Computed values

According to DFT (PBEsol), Zr2GeSn (space group P3m1) has a DOS within ~0.2 eV of E_F of 0.750 states/eV per atom. According to DFT (PBEsol), La2ScCoO6 (space group No. 123) (at p = 3 GPa) has a magnetization M of 0.12 μB per atom. At the WC level, titanium monosilicide (space group No. 65) shows a DOS within ~0.2 eV of E_F of 0.586 states/eV per atom and a mean Fermi velocity ⟨v_F⟩ of 4.361 10⁵ m/s. According to DFT (PBEsol), TaNb3P4 (space group No. 5) (under biaxial strain of +1.5% in the (010) plane) has an E_strain of 8.077 meV atom⁻¹ and a mean in-plane normal stress in the tension-positive convention of 5.743 GPa.